First-principles data

| compound | symmetry | case | method | result |
|---|---|---|---|---|
| AlSiCN | P3m1 | under biaxial strain of -1.2% in the (0001) plane | vdW-DF-cx | strain energy per atom 4.991 meV/atom; average in-plane stress (σ_xx + σ_yy)/2 (tensile > 0) -6.431 GPa |
| WGe2 | I4/mmm | +1.5% [100] uniaxial strain, lateral dimensions fixed | PET-OMAD-S (machine-learned potential) | strain energy per atom 3.473 meV/atom; uniaxial normal stress (compression negative) 4.866 GPa |
| antiperovskite Sr3NSb | - | under biaxial strain of -1% in the (001) plane | PBEsol | strain energy per atom 2.261 meV/atom; average in-plane stress (σ_xx + σ_yy)/2 (tensile > 0) -1.309 GPa |
| ordered PbSnSe0.5Te1.5 | R3m | ε_biax = +1% in the (0001) plane, all other strains zero | r²SCAN | strain energy per atom 1.882 meV/atom; average in-plane stress (σ_xx + σ_yy)/2 (tensile > 0) 0.846 GPa |
| β-cristobalite-type GeO2 | I-42d | ε_biax = +3% in the (001) plane, all other strains zero | PBEsol | strain energy per atom 4.003 meV/atom; average in-plane stress (σ_xx + σ_yy)/2 (tensile > 0) 1.549 GPa |
| PdSnF6 | R-3 | ε_biax = +1.5% in the (0001) plane, all other strains zero | PET-MAD-S 1.6 (machine-learned potential) | strain energy per atom 0.755 meV/atom; average in-plane stress (σ_xx + σ_yy)/2 (tensile > 0) 0.519 GPa |
| chalcopyrite CuAlS2 | - | under biaxial strain of +3% in the (110) plane | PBEsol | strain energy per atom 15.80 meV/atom; average in-plane stress (σ_xx + σ_yy)/2 (tensile > 0) 4.596 GPa |
| TlAuI2 | C2/m | +1% [001] uniaxial strain, lateral dimensions fixed | PBEsol | strain energy per atom 0.245 meV/atom; uniaxial normal stress (compression negative) 0.195 GPa |
| CsKLi2ZrSe4 | P2 | uniaxial [100] strain of -3% | PBEsol | strain energy per atom 2.649 meV/atom; uniaxial normal stress (compression negative) -0.968 GPa |
| In2O3 | C2/m | +3% [100] uniaxial strain, lateral dimensions fixed | r²SCAN | strain energy per atom 6.555 meV/atom; uniaxial normal stress (compression negative) 5.282 GPa |
| InAl2NAs2 | P3m1 | under biaxial strain of +3% in the (0001) plane | vdW-DF3-opt2 | strain energy per atom 17.64 meV/atom; average in-plane stress (σ_xx + σ_yy)/2 (tensile > 0) 4.479 GPa |
| B4 ZnO | - | ε_biax = +1.6% in the (11-20) plane, all other strains zero | PET-OMAD-S (machine-learned potential) | strain energy per atom 5.693 meV/atom; average in-plane stress (σ_xx + σ_yy)/2 (tensile > 0) 4.709 GPa |